* amorphous 5:1:3 indium-gallium-zinc oxide, O atom (neighbours In at 2.14 Å (which has 6 O), In at 2.17 Å (5 O), In at 2.20 Å (6 O), Zn at 2.38 Å (5 O); 2.68 Å from the defect) at interstitial H (charge -1; as H on metal; nearest metals Zn at 1.7 Å, In at 1.9 Å, Zn at 2.6 Å, In at 3.2 Å and In at 3.3 Å): HSE06 on r²SCAN geometries (remark: such values missed their lab check; a learned potential made the glass; usually not the lowest form at this charge; includes a lasting rearrangement of the glass) quadrupole coupling C_Q of ¹⁷O 4.07 MHz, field-gradient asymmetry η 0.55
* amorphous Ga2O3, O atom (bonded to 3 Ga at 1.85 to 1.95 Å) (the 2nd highest in coupling of 3 such), pristine, quenched model 6: HSE06 on r²SCAN geometries (remark: such values missed their lab check; a learned potential made the glass) quadrupole coupling C_Q of ¹⁷O 5.67 MHz
* amorphous In-Ga oxide (In:Ga = 1:1), O atom (bonded to 1 In and 3 Ga; 2.56 Å from the defect) at an O vacancy holding one H (charge -1; as H on metal; the missing O was bonded to 1 In and 2 Ga; nearest metals Ga at 1.6 Å, Ga at 1.6 Å, In at 2.3 Å, In at 3.4 Å and Ga at 3.6 Å): HSE06 on r²SCAN geometries (remark: such values missed their lab check; a learned potential made the glass; metals trap two of the electrons, and in HSE06 such forms are almost never as stable as charge +1; the sign means little, as η is near 1) quadrupole coupling C_Q of ¹⁷O 3.19 MHz
* amorphous 3:1:1 indium-gallium-zinc oxide, O atom (bonded to 3 In and 1 Ga; 3.17 Å from the defect) at an O vacancy holding two H (charge 0; as two H on metals; the missing O was bonded to 4 In; nearest metals In at 2.1 Å, In at 2.2 Å, In at 2.4 Å, In at 2.6 Å and In at 3.8 Å): DFT (r2SCAN) (remark: such values missed their lab check; a learned potential made the glass; the structure isn't a minimum in HSE06; the sign means little, as η is near 1) quadrupole coupling C_Q of ¹⁷O -1.71 MHz, field-gradient asymmetry η 0.99
* amorphous gallium-zinc oxide (1:1 Ga:Zn), O atom (bonded to 3 Ga and 1 Zn; to 2 Ga and 1 Zn without the defect; 2.88 Å from the defect) at interstitial H (charge -1; as a hydroxyl; nearest metals Zn at 2.4 Å, Zn at 2.5 Å, Ga at 2.6 Å, Zn at 2.7 Å and Ga at 2.9 Å): LAK on r²SCAN geometries (remark: such values missed their lab check; a learned potential made the glass; metals trap two of the electrons; the sign means little, as η is near 1) quadrupole coupling C_Q of ¹⁷O -2.93 MHz
* amorphous 10:1:1 indium-gallium-zinc oxide, O atom (bonded to 2 In, 1 Ga and 1 Zn; 3.37 Å from the defect) at an O vacancy (charge 0; the missing O was bonded to 3 In and 1 Ga; nearest metals Ga at 1.5 Å, In at 2.2 Å, In at 2.2 Å, In at 2.8 Å and In at 3.6 Å): DFT (r2SCAN) (remark: such values missed their lab check; a learned potential made the glass; the structure isn't a minimum in HSE06; includes a lasting rearrangement of the glass) quadrupole coupling C_Q of ¹⁷O 2.03 MHz, field-gradient asymmetry η 0.39
* amorphous indium-gallium oxide (1:5 In:Ga), O atom (bonded to 3 Ga; 2.02 Å from the defect) at an O vacancy (charge 0; the missing O was bonded to 3 Ga; nearest metals Ga at 1.5 Å, Ga at 1.6 Å, Ga at 2.1 Å, Ga at 3.3 Å and Ga at 3.4 Å): HSE06 on r²SCAN geometries (remark: such values missed their lab check; a learned potential made the glass) quadrupole coupling C_Q of ¹⁷O -6.65 MHz
* amorphous In-Ga oxide (In:Ga = 2:1), O atom (bonded to 3 In and 1 Ga; 3.67 Å from the defect) at two interstitial H from a split H2 (charge 0; as one H on metal and a hydroxyl; the metals nearest to either H are In at 1.7 Å, Ga at 2.5 Å, In at 2.7 Å, In at 2.8 Å and In at 3.0 Å): HSE06 on r²SCAN geometries (remark: such values missed their lab check; a learned potential made the glass) quadrupole coupling C_Q of ¹⁷O 2.01 MHz